Calculated properties

dried amorphous SiO2 with strained, exposed Si sites and 1.4 free OH/nm², band of the bend of OH bonded to Si (one mode per cell) at the reacting site before the step O-H* + SiMe3(NMe2) → O-SiMe3* + HNMe2, 1.5 nm² surface cell by PBEsol (remark: not checked against measurements; one small patch, and a learned potential made the glass) => surface-normal component of the infrared intensity per cell 54 km/mol